DFT results

With r2SCAN, we obtain for an oxygen–silicon defect pair (O_{P}–Si_{Ga}) in zinc-blende GaP (global-minimum configuration found for each charge state) (remark: the pair may not be bound; not checked against measurements) a relaxation volume (charge +2, Fermi level at the valence band top) of -2.6 Å³, a relaxation volume (charge +2, Fermi level at the conduction band bottom) of -8.7 Å³, a slope of the formation energy with tensile biaxial strain in the (001) plane (charge +2, Fermi level at the valence band top, minimum over orientations) of -12 meV/%, a slope of the formation energy with tensile biaxial strain in the (001) plane (charge +2, Fermi level at the valence band top, maximum over orientations) of 73 meV/%, a slope of the formation energy with tensile strain under uniaxial stress along [110] (charge +2, Fermi level at the valence band top, minimum over orientations) of -17 meV/% and a slope of the formation energy with tensile strain under uniaxial stress along [110] (charge +2, Fermi level at the valence band top, maximum over orientations) of 81 meV/%. With HSE06, we obtain for vanadium (V, which isn't a vacancy) on La's site in hexagonal La2O3 (P-3m1) (in its lowest form at each charge) (remark: not checked against measurements) a relaxation volume (charge +1, Fermi level at the valence band top) of -0.2 Å³ and a relaxation volume (charge +1, Fermi level at the conduction band bottom) of 0.6 Å³. Calculations on a vacant oxygen site in zircon-type ZrSiO₄ (global-minimum configuration found for each charge state) with DD-r2SCAN (remark: not checked against measurements) yield a relaxation volume (charge 0) of -3.1 Å³, a slope of the formation energy with tensile biaxial strain in the (001) plane (charge 0) of 41 meV/%, a slope of the formation energy with tensile strain under uniaxial stress along [100] (charge 0, minimum over orientations) of 13 meV/% and a slope of the formation energy with tensile strain under uniaxial stress along [100] (charge 0, maximum over orientations) of 26 meV/%. With HSE06, we obtain for a vacancy–vacancy defect pair (Va_{Si}–Va_{Si}) in diamond cubic Si (global-minimum configuration found for each charge state) (remark: the spin is unsure) a relaxation volume (charge -1, Fermi level at the valence band top) of -27.1 Å³, a relaxation volume (charge -1, Fermi level at the conduction band bottom) of -24.3 Å³, a slope of the formation energy with tensile biaxial strain in the (001) plane (charge -1, Fermi level at the valence band top, minimum over orientations) of 159 meV/%, a slope of the formation energy with tensile biaxial strain in the (001) plane (charge -1, Fermi level at the valence band top, maximum over orientations) of 308 meV/%, a slope of the formation energy with tensile strain under uniaxial stress along [110] (charge -1, Fermi level at the valence band top, minimum over orientations) of 39 meV/% and a slope of the formation energy with tensile strain under uniaxial stress along [110] (charge -1, Fermi level at the valence band top, maximum over orientations) of 249 meV/%. Calculations on the arsenic interstitial in sinoite (Si₂N₂O) (at the lowest point of the migration energy curve) with r2SCAN (remark: a rival form or path lies close; not checked against measurements) yield a relaxation volume (charge -1, Fermi level at the valence band top) of 13.4 Å³ and a relaxation volume (charge -1, Fermi level at the conduction band bottom) of 2.8 Å³. Calculations on an antimony-for-nitrogen substitution in w-AlN (global-minimum configuration found for each charge state) with DD-r2SCAN (remark: not checked against measurements) yield a relaxation volume (charge 0) of 24.0 Å³, a slope of the formation energy with tensile biaxial strain in the (001) plane (charge 0) of -512 meV/% and a slope of the formation energy with tensile strain under uniaxial stress along [100] (charge 0) of -182 meV/%. With r2SCAN, we obtain for the molybdenum interstitial in 4H-SiC (P6₃mc, no. 186) (global-minimum configuration found for each charge state) (remark: not checked against measurements) a relaxation volume (charge 0) of 14.7 Å³, a slope of the formation energy with tensile biaxial strain in the (001) plane (charge 0) of -535 meV/% and a slope of the formation energy with tensile strain under uniaxial stress along [100] (charge 0) of -214 meV/%. With HSE06, we obtain for C on N's site in beta-Si3N4 (P63/m) (in its lowest form at each charge) (remark: not checked against measurements) a relaxation volume (charge +1, Fermi level at the valence band top) of 1.4 Å³, a relaxation volume (charge +1, Fermi level at the conduction band bottom) of 3.6 Å³, a slope of the formation energy with tensile biaxial strain in the (001) plane (charge +1, Fermi level at the valence band top) of -235 meV/% and a slope of the formation energy with tensile strain under uniaxial stress along [100] (charge +1, Fermi level at the valence band top) of -68 meV/%.